DFT results

LiAg2Cd [P4/mmm], (110) surface, 9.1 Å film; GGA-PBEsol; work function 3.8 eV